DFT results

Crystal	Symmetry	Method	DOS at E_F [per eV per atom]
cubic YScMg2	Fm-3m, no. 225	r²SCAN	0.94
cubic SrMg3Ni	Pm-3m, no. 221	r²SCAN	0.49
tetragonal RhPt6Al	P4/mmm, no. 123	r²SCAN	1.07
Ba2Bi3Sb2	C2/m	r²SCAN+rVV10	0.40
tetragonal Mn8N	P42/mnm, no. 136	r²SCAN	0.60
Ca3Sn2	P4/mbm	r²SCAN	0.44
orthorhombic BaAu2In2	Pnma, no. 62	r²SCAN	0.55
monoclinic Mg5AgAl	C2/c, no. 15	r²SCAN	0.37
hexagonal Sc8RhIn3	P63mc, no. 186	r²SCAN	0.24
monoclinic Ga4Sn	C2/m, no. 12	r²SCAN	0.31
monoclinic Th6AsSe2S3	C2/m, no. 12	r²SCAN	0.58
rhombohedral Sc4PdCu2Zn	R-3m, no. 166	r²SCAN	0.57
monoclinic Rb3Ce2MgS6	C2/m, no. 12	r²SCAN+rVV10	0.88
cubic TiMnRh2	Fm-3m, no. 225	r²SCAN	0.29
hexagonal SrSb	P-62m, no. 189	r²SCAN+rVV10	0.028
cubic TiRhPdZn	F-43m, no. 216	r²SCAN	0.78
tetragonal V5Ru4Ir	P4/mmm, no. 123	r²SCAN	0.90
rhombohedral Eu2Au6Al3	R-3c, no. 167	r²SCAN	0.56
G-phase Nb6Fe16Si7	Fm-3m, no. 225	r²SCAN	0.60
hexagonal La6CuSn2	P-62m, no. 189	r²SCAN	0.75
monoclinic Ba3In2Ga2	C2/m, no. 12	r²SCAN	0.53
orthorhombic La3Cu9Zn2	Immm, no. 71	r²SCAN	0.45
CaCu9Zn2	I41/amd	r²SCAN	0.31
tetragonal Sr10FeRu4O20	I4/m, no. 87	r²SCAN+U	0.097